Calculated properties

- bare ruthenium(0001), tetrakis(tert-butoxo)hafnium adsorbed on a full inhibitor layer of pyridine (bound by pyridine → pyridine*; 2.5 per nm²), A = 1.57 nm² per cell: rev-vdW-DF2//r²SCAN+rVV10 (remark: not checked against measurements) energy change on adsorption of the intact molecule (negative if bound) -0.97 eV
- Si(100) 2×1 with both atoms of every dimer bearing one H, etch step (*Si)2SiCl2 → the surface without it + SiCl2(g) (SiCl2 leaving; once the site has reacted with 1 HCl), surface area of 1.18 nm² per cell: RPBE//r²SCAN+rVV10 (remark: not checked against measurements) reaction energy excluding product desorption 2.11 eV
- cubic NiAl (No. 221), suspended 0.47 nm diameter [110]-oriented nanowire, 6-atom Al3Ni3 repeat unit: r²SCAN (remark: not checked against measurements; magnetic here, unlike the bulk, perhaps spuriously) per-atom excess energy E_exc vs. bulk (0 K) 1.604 eV atom⁻¹, excess energy normalized by the nominal surface area at 0 K 2.58 J m⁻²
- C6H6-covered Si-terminated Mo3Si(110), in-plane cell area 2.03 nm²: r²SCAN+rVV10//rev-vdW-DF2 (remark: not checked against measurements) integral adsorption energy per adsorbate at 3.4 nm⁻² (negative if bound) -0.58 eV
- a-Al2O3 (7.2 OH/nm²), reaction Mo(CO)6 → Mo(CO)5* + CO at a full inhibitor layer of ethanol (bound by EtOH + OH* → C2H5O* + H2O; 5.4 per nm²), less one molecule per cell,, A = 1.11 nm², P = 10 Pa: transition-state theory on rev-vdW-DF2//r²SCAN+rVV10 (remark: not checked against measurements; an unconfirmed saddle; one patch of a glass that a learned potential made; the separated products may be too high; the slab has a lower form; with estimated vibrations) log₁₀ of the net reaction rate per surface site (s⁻¹) at 150 °C, side reactions ignored -32.3, log₁₀ of the net reaction rate per surface site (s⁻¹) at 250 °C, side reactions ignored -26.2, log₁₀ of the net reaction rate per surface site (s⁻¹) at 350 °C, side reactions ignored -22.0
- TaCr2 (Fd-3m), r2SCAN structure: r²SCAN with spin–orbit coupling + Boltzmann transport with a constant mean free path (remark: not checked against measurements) Δρ_⊥/ρ_0 (orbital, averaged over three axes, Bλ = 100 T·nm) 0.34 %, Δρ_⊥/ρ_0 (orbital, averaged over three axes, Bλ = 1000 T·nm) 15 %, relative resistivity change from orbital motion in a longitudinal magnetic field, averaged over three axes at Bℓ = 100 T nm 0.18 %, relative resistivity change from orbital motion in a longitudinal magnetic field, averaged over three axes at Bℓ = 1000 T nm 8.0 %
- bare Mo(110), reaction GaMe3 → C3H8Ga* + H* (by C-H scission; GaMe3 = trimethylgallium) at a full inhibitor layer of butanethiol (bound by BuSH → C4H9S* + ½ H2; 5.9 per nm²), less one molecule per cell,, 1.54 nm² cell, gas at 10 Pa: transition-state theory on rev-vdW-DF2//r²SCAN+rVV10 (remark: not checked against measurements; from a constrained structure, not a true saddle; other bonds change too; the top may be a constrained point on the way into the layer; with estimated vibrations) log10 k_r (reverse reaction, k_r in s⁻¹) at 250 °C -0.8
- gaseous WCl2(NH2)⁺, triplet, cation of: amidodichlorotungsten: B2GP-PLYP-D3(BJ)//ωB97X-D3(BJ) (remark: the singlet is spin-contaminated, so the true gap may differ much; a ground state's spin is unsure) electronic energy difference (singlet minus triplet) 0.09 eV
- Al_N in the TiN(001)/a-HfO2/TiN(001) stack with 5.2 excess O per nm², 0.7 Å from the outermost atomic plane of the electrode at interface 1, coordinated by 1 Hf and 5 Ti, 8.6×10¹³ cm⁻²: LAK (remark: one site in one model; the defect moves or rebonds away from this site; includes another atom's leaving its site; includes a wider rearrangement of the stack; only its sign was checked against measurements) ΔSBH for electrons (positive = increase in effective work function) -0.62 eV
- H-covered (0001) surface of 4H-SiC, neutral P atom on Si's site, A = 0.98 nm² per surface cell: r²SCAN+rVV10 Bader charge of the P atom (in the top atomic layer) 2.60 e, Bader charge of the P atom (in the third atomic layer) 2.58 e, Bader charge of the P atom (in the fifth atomic layer) 2.46 e, Bader charge of the P atom (in the top atomic layer, without that site's H) 1.29 e
- gaseous InMe2(dmp), name: (3-dimethylaminopropyl)dimethylindium (DADI): binary-encounter-Bethe (BEB) theory on Hartree-Fock orbitals with an ωB97M-V threshold (remark: not checked against measurements) peak total electron-impact ionisation cross-section 25.4 Å², energy of the electron-impact ionisation cross-section maximum 76 eV
- wurtzite GaN with Ca on 33.3% of the cation sites and Nb on 16.7% of the cation sites, stress-free, one quasi-random Ga24Ca16Nb8N48 cell: r²SCAN+rVV10 ρ 4.672 g cm⁻³, effective polar phonon frequency perpendicular to the c axis 413 cm-1, c-axis effective polar phonon wavenumber 385 cm-1
- hydrogen-terminated germanium (100)-(2×1) with one hydrogen atom at each end of every dimer, band of the skeletal bend at N bonded to two C and Ge (mixed with the Ge-N stretch of N bonded to two C and Ge; skeletal bend at Ge bonded to three Ge and N; one mode per cell) at the reacting site after the step Ge-H* + SiMe3(NMe2) → Ge-NMe2* + SiHMe3, in-plane cell area of 1.3 nm²: GGA-PBEsol (remark: not checked against measurements; the product may have lower forms; rough, from few k-points) in-plane infrared intensity I_x + I_y per cell 15 km/mol
- SiClI(ads) → SiI(ads) + Cl(ads) on NiSi(111) with mixed Ni/Si termination: RPBE//rev-vdW-DF2 (remark: the surface itself rearranges; a bond is so stretched that an adsorbate may be little more than its pieces; no saddle, as the path falls straight to the products; further bonds break past the saddle) barrier along the proposed path, relative to the adsorbed reactant 0.26 eV
- uncharged aqueous species [TaBr(OH)4(H2O)], distorted octahedral coordination, spin singlet: B3LYP-D4/C-PCM with no outer waters highest normal-mode frequency (harmonic) 3843 cm-1
- α-quartz GeO2 (P3121), B on Ge's site, charge +1, spin 1, about C1 symmetry, nucleus: Ge with 4 O at 1.72 to 1.83 Å, 4.13 Å from the atom with the most spin: r²SCAN on HSE06 geometries (remark: a lower, rearranged state exists; the isotropic part lacks core polarization) ⁷³Ge Fermi contact hyperfine interaction 7.01 MHz, anisotropic ⁷³Ge hyperfine coupling constant b (A∥ = a + 2b) -0.11 MHz
- monoclinic ZrO2 (P21/c), As on O's site, charge -1, on the O site with 3 Zr at 2.05 to 2.16 Å, atom: Zr with 6 O at 2.07 to 2.35 Å and 1 As at 2.47 Å, 2.5 Å from the defect: r²SCAN ΔSCF (remark: such values missed their lab check, which had only other elements) ΔBE(Zr 3d) vs. defect-free bulk -1.16 eV, Zr 3d BE shift due to initial-state effects, relative to the perfect lattice -0.65 eV, final-state relaxation contribution to the Zr 3d BE shift from the perfect-lattice value -0.51 eV
- O vacancy with added H near the amorphous HfO2/amorphous SiO2 interface, in the amorphous HfO2, 0.3 Å away from interface 1: HSE (remark: one site in one model; the passivant doesn't stay bonded at the defect; includes a wider rearrangement of the stack; this method missed its lab check) defect level (+3/+1) above E_V of a-HfO2 2.49 eV
- clean GaAs(001)-β2(2×4), reaction GaCl(g) → GaCl* (adsorption of a growth species), 2.55 nm² cell: rev-vdW-DF2//r²SCAN+rVV10 (remark: not checked against measurements) E_ads (negative for exothermic adsorption) -1.17 eV
- the gas-phase dissociation RuCpMe(CO)⁺ → RuMe(CO)⁺ + Cp: ωB97M-V//ωB97X-D3(BJ) (remark: not checked against measurements) dissociation energy (T = 0 K) 3.98 eV
- a-Ga-Zn-O (cation ratio Ga:Zn = 1:2), Zn atom (bonded to 4 O; 3.30 Å from the defect) at an O vacancy holding one H (charge +1; as H on metal; the missing O was bonded to 2 Ga and 1 Zn; nearest metals Ga at 1.7 Å, Zn at 2.9 Å, Ga at 3.0 Å, Zn at 3.4 Å and Zn at 3.4 Å): r²SCAN (remark: such values missed their lab check; a learned potential made the glass) C_Q(⁶⁷Zn) 36.9 MHz, asymmetry parameter η of the electric field gradient tensor 0.44
- a-Si3N4 with 4.3 NH2/nm² and 4.3 NH/nm², reaction [C7H5O2]* + Ru(EtCp)2 → EtCp* + [C7H5O2]Ru(EtCp) (Ru(EtCp)2 = bis(ethylcyclopentadienyl)ruthenium) at a full inhibitor layer of benzoic acid (bound by PhCOOH + NH2* → C7H5O2* + NH3; 4.3 per nm²), A = 1.16 nm², P = 10 Pa: transition-state theory on HSE06-D3(BJ)//r²SCAN+rVV10 (remark: not checked against measurements; from a constrained structure, not a true saddle; its edge-sharing tetrahedra may be unusually reactive; one patch of a glass that a learned potential made; the final products' energy is unknown; the slab has a lower form; with estimated vibrations) log₁₀ of the net reaction rate per surface site (s⁻¹) at 150 °C, side reactions ignored -124.5, log₁₀ of the net reaction rate per surface site (s⁻¹) at 250 °C, side reactions ignored -101.0, log₁₀ of the net reaction rate per surface site (s⁻¹) at 350 °C, side reactions ignored -85.0
- amorphous SiO2 with one OH group to six Si (modelled as Si36O75H6), one CO molecule, at one cell's bottleneck, centred 2.35 Å from the nearest atom of the undisturbed glass, closest contact C to O 2.55 Å: r²SCAN+rVV10 (remark: not checked against measurements; the glass is a bond-switching model; one of the path's saddles is unconfirmed, so the barrier may be too low) permeation activation energy E_P (maximum along the most favorable pathway through the glass, measured from the free gas) 0.25 eV, diffusion energy barrier ΔE_diff (top of the easiest pathway through the glass, with the lowest-energy site as zero) 0.61 eV, ZPE correction to the activation energy of permeation 0.05 eV
- amorphous InGaZnO4 quenched at 270 K/ps, In atom (bonded to 5 O; 3.58 Å from the defect) at interstitial H (charge +1; as a hydroxyl; nearest metals In at 2.7 Å, Zn at 2.8 Å, In at 2.8 Å, In at 3.1 Å and In at 3.1 Å): r²SCAN (remark: not checked against measurements; a learned potential made the glass; includes a lasting rearrangement of the glass; without the cell's charged background, about 0.2 eV higher per unit of positive charge; with the core hole its sign may differ) initial-state indium 1s core-electron binding energy minus its mean value in the film without defects 0.14 eV, initial-state chemical shift of the In 1s XPS binding energy from the same atom's defect-free value -0.27 eV
- isolated neutral O–Nb diatomic system, lowest-energy state found, ratio of the interatomic potential to the unscreened nuclear repulsion: scalar-relativistic r²SCAN (remark: not checked against measurements) V(r)/[Z₁Z₂e²/(4πε₀r)] at a separation of 0.15 Å 0.342, V(r)/[Z₁Z₂e²/(4πε₀r)] at a separation of 0.2 Å 0.268, V(r)/[Z₁Z₂e²/(4πε₀r)] at a separation of 0.25 Å 0.212, V(r)/[Z₁Z₂e²/(4πε₀r)] at a separation of 0.3 Å 0.167, V(r)/[Z₁Z₂e²/(4πε₀r)] at a separation of 0.35 Å 0.132, V(r)/[Z₁Z₂e²/(4πε₀r)] at a separation of 0.4 Å 0.106
- gas-phase dissociation AlMe3(thf) → AlMe3 + THF, thf: tetrahydrofuran: PBE0-D3(BJ)//ωB97X-D3(BJ) (remark: not checked against measurements) BDE at 0 K 0.92 eV
- SiCl4 adsorbed on 4H-SiC(0001), with one OH on each top Si atom, coverage 1.02 per nm², intact: CCSD(T)-corrected RPA+rSE//r²SCAN+rVV10 (remark: not checked against measurements; an idealized termination) adsorption energy, defined as E(adsorbate/surface) − E(surface) − E(free adsorbate) -0.31 eV
- anatase TiO2, pair made of magnesium at the titanium position and an oxygen vacancy, minimum-energy configuration at every charge state: HSE (remark: not checked against measurements) lowest principal elastic dipole moment at charge 0 (positive sign: defect expands the lattice) 3.7 eV, middle principal value of the elastic dipole tensor P_ij at q = 0 (positive = expands the crystal) 5.8 eV, maximum eigenvalue of the elastic dipole tensor P_ij for q = 0 (positive = expansive) 10.4 eV
- silylation channel of the gas-phase Al(CH3)2Cl + SiH2Cl2 reaction leading to Al(SiHCl2)(CH3)2 + HCl: ωB97X-D3(BJ) new Al–Si bond length in the first product 2.44 angstrom, BO_Mayer(Al–Si) of the new bond in product 1 0.80, Hirshfeld atomic charge of aluminum in product 1 0.51 e, r(H–Cl) for the bond formed in the second product 1.28 angstrom, H-Cl Mayer BO (bond formed, product 2) 0.99
- CH3CH(CH3)NCHCHNC(CH)CH3 adsorbed on Al/Co-terminated CoAl(110): rev-vdW-DF2 d(C_ads–Co_surf), shortest 1.97 angstrom, d(C_ads–Al_surf), shortest 2.27 angstrom, d(N_ads–Al_surf), shortest 1.90 angstrom, d(N_ads–Co_surf), shortest 2.01 angstrom, longest C-C bond length in the adsorbate 1.53 angstrom, max. C-N bond length (adsorbate) 1.50 angstrom
- gas-phase reaction e + LiF → Li⁺ + F + 2e: CCSD(T)//ωB97X-D3(BJ) (remark: not checked against measurements) thermochemical threshold at 0 K 11.28 eV
- orthorhombic TiSi2 (No. 70), chlorine diffusing interstitially, stable configuration: substitutional Cl on the Si sublattice plus the ejected Si atom: r²SCAN+rVV10 on rescaled r²SCAN geometries (remark: not checked against measurements) classical energy barrier to three-dimensional migration (no ZPE) 1.66 eV, migration energy E_m for three-dimensional diffusion including r2SCAN ZPE 1.65 eV